DFT results

Q: What does LDA give for cubic BaTiO3 (space group Pm-3m) (-1% biaxial strain in the (001) plane)?
A: The computed energy band gap is 1.76 eV.
Experimentally, unstrained BaTiO3 (Pm-3m) has a band gap of 3.41 eV (thermal gap from high-temperature equilibrium conductivity (above 600 C), conductivity minimum vs PO2).

Task: estimate the GGA-PBE result for hexagonal PdNi (space group P-6m2, no. 187) (+1.5% biaxial strain in the (10-10) plane).
Answer: mean atomic volume 13.6 Å³ per atom